First-principles data

Calculations on CsNaPtAs₂ (cesium sodium platinum arsenide) (Cmcm) with PET-OMat-S+D3(BJ) (machine-learned potential) (remark: doubtful: it relaxed to a cell whose proportions differ from the given one's by over 8%) yield a V/N of 25.7 Å3/atom.
Calculations on Cu2P (Fm-3m) with TM yield a N(E) within ~0.2 eV of E_F of 0.396 states/eV per atom and an average v_F of 7.665 10⁵ m/s.
Calculations on Ru incorporated on the Fe sublattice in intermetallic Nb₂Fe₃Co (R3̄m) (1 out of 12) with vdW-DF2 yield a N(E) within ~0.4 eV of E_F of 1.286 states/eV per atom, a spin polarisation of the electronic states near the Fermi level of -0.26 %, a total magnetic moment per cell of 11.89 μ_B and a highest spin moment of any atom of 1.245 μ_B.
Calculations on the (100) surface plane of intermetallic Mg₃Pt₇ (C2/m) (d_slab = 13.9 Å) with r²SCAN yield an average distance from each atom to its closest neighbor of 2.696 angstrom, a height difference between the highest and lowest nuclei in the film of 12.44 angstrom and a minimum interatomic distance of 2.630 angstrom.
With r²SCAN+rVV10, we obtain for a sheet of MnSeF (P3m1) (2 layers) a total magnetic moment per atom of 1.33 μ_B/atom.
With r²SCAN, we obtain for the (010) surface of InGa4PAs4 (Imm2) (6.0 Å film) an electron affinity (EA) of 4.77 eV.
Calculations on the (001) surface plane of LiCaSb (lithium calcium antimonide) (Pnma) (d_slab = 16.4 Å) with GGA-PBEsol yield a surface energy per unit area of 0.79 J m-2.
Calculations on a neutral Te antisite on the Se site in Sn₄SeTe₃ (P2/c) (32-atom host supercell, chemical potentials taken from the elemental phases) with mBEEF (remark: doubtful: it includes the strain energy of another functional's geometry) yield an energy of formation of -0.04 eV.
Calculations on the (100) surface plane of K₂NaCdF₆ (potassium sodium cadmium fluoride) (I4/m) (d_slab = 6.0 Å) with HISS yield a theoretical electronic band gap of 0.00 eV.
With GGA-PBEsol, we obtain for Bi incorporated on the Te sublattice in Sr₂OTe (P4/nmm) (1 out of 8) a total magnetic moment per cell of 1 μ_B.
Calculations on a neutral Si monovacancy (site 6 of 8) in Ir₃PtNi₄Si₈ (iridium platinum nickel silicide) (Pm) (simulation box of 32 atoms) with r²SCAN yield an average outward displacement of the defect's nearest neighbors of 0.047 angstrom and a largest displacement of a host atom of 0.124 angstrom.
Calculations on SrLaIr2Ga2 (P-3m1) with r²SCAN yield an a-axis lattice constant of 4.282 angstrom, a lattice parameter c of 8.688 angstrom, a mass density of 9.031 g/cm^3, an average distance from each atom to its closest neighbor of 2.732 angstrom and a minimum interatomic distance of 2.478 angstrom.
With r²SCAN, we obtain for As substituting for Se in Ba2RuO2Se2 (C2/m) (12.5% As) a total magnetic moment per cell of 7 μ_B and a highest spin moment of any atom of 1.241 μ_B.
With r²SCAN, we obtain for intermetallic Sr₃CaMgIn₃ (R3m) a transverse acoustic velocity v_T in polycrystalline form of 2.100 km s⁻¹ and a Debye temperature derived from elastic moduli of 216.8 K.
With HISS, we obtain for an ultrathin sheet of InAlS₃ (indium aluminum sulfide) (Cmc2₁) (3-layer-thick film) an electron affinity (EA) of 4.25 eV.
Calculations on a neutral Se antisite on the S site (site 3 of 4) in SnSSe (P3m1) (36-atom host supercell, chemical potentials taken from the elemental phases) with PET-MAD-S 1.6+D3(BJ) (machine-learned potential) yield an energy of formation of 0.21 eV.
With MS0, we obtain for a neutral Al monovacancy in Al₂Cs₂P₂O₉ (P1̄) (45-atom host supercell, chemical potentials taken from the elemental phases) (remark: doubtful: it includes the strain energy of another functional's geometry) an energy of formation of 12.36 eV.
Calculations on Pb incorporated on the In sublattice in Ba₂InReO₆ (barium indium rhenium oxide) (Fm3̄m) (1 out of 4) with r²SCAN yield a N(E) within ~0.4 eV of E_F of 0.262 states/eV per atom, a spin polarisation of the electronic states near the Fermi level of 98.17 %, a total magnetic moment per cell of 7.001 μ_B and a highest spin moment of any atom of 1.989 μ_B.
Calculations on the (010) surface plane of Fe₂ScYCGe₂ (Cm) (d_slab = 5.8 Å) with PBEsol+DMFT yield a highest long-lived on-site d-electron moment in the paramagnetic (PM) phase of 0.705 μ_B, a maximum short-time (τ = 0) d-shell moment of 1.866 μ_B and a mass enhancement m*/m of 1.511.
With GGA-PBEsol, we obtain for a neutral Ru monovacancy in La₂RuSi (lanthanum ruthenium silicide) (R3m) (simulation box of 28 atoms) (remark: doubtful: the average over energy may be far from the value at the Fermi level itself, and can even change the other way) a N(E) within ~0.4 eV of E_F of 1.093 states/eV per atom.
Calculations on the (112̄0) surface plane of RbK₅P₂ (rubidium potassium phosphide) (P3m1) (d_slab = 11.3 Å) with r²SCAN yield an electron affinity (EA) of 1.99 eV.
Calculations on thortveitite-type In2Ge2O7 (C2/m) with optB88-vdW yield a theoretical largest energy gap near the Fermi level of 2.149 eV and a theoretical energy of the lowest unoccupied state relative to the highest occupied state of 2.149 eV. As measured, In2Ge2O7 (C2/m) has a band gap of 4.43 eV.
Calculations on the (101) surface plane of Sr₂La₄Sn₃O₂ (strontium lanthanum tin oxide) (I4/mmm) (d_slab = 9.7 Å) with MACE-MPA-0 (machine-learned potential) yield a surface energy per unit area of 0.67 J m-2.
Calculations on the (001) surface of TlCO2H (Pnna) (11.7 Å film) with HSE yield an electron affinity (EA) of 2.80 eV.